Simulation summary

According to r2SCAN ΔSCF on r2SCAN+rVV10 geometries, a Hf atom (in ClHf; bonded to Cl, and to 4 O of the surface) of the adsorbed product of the step O-H* + (O)2HfCl2* → (O)3HfCl* + HCl (earlier: HfCl4 binds at O-H and loses Cl as HCl, then the grafted group loses Cl as HCl to another O-H) on hydroxylated (001) surface of monoclinic HfO2 with 7.6 bridging OH groups per nm² (coverage 0.95 per nm²) (remark: not checked against measurements; the product may have lower forms; less sure for a transition metal in a compound) has a Hf 4f7/2 core-level shift with respect to Hf bound to 4 Cl atoms in gaseous HfCl4 of -3.22 eV, a Hf 4f7/2 BE shift, initial-state part (reference: Hf bonded to 4 Cl in gas-phase HfCl4) of -2.18 eV and a screening contribution to the Hf 4f7/2 binding energy shift with respect to Hf bound to 4 Cl atoms in gaseous HfCl4 of -1.04 eV.